DFT results

TiSnF8, atomically thin sheet, -2% biaxial strain in its plane
functional: PET-MAD-S 1.6 (machine-learned potential)
energy relative to the unstrained cell: 9.941 meV/atom
mean in-plane stress, positive in tension: -2.640 N/m

TiTaGe2 (Pmm2), +2% biaxial strain in the (100) plane, other dimensions held
functional: MACE-MPA-0 (machine-learned potential)
energy relative to the unstrained cell: 12.41 meV/atom
mean in-plane stress, positive in tension: 5.776 GPa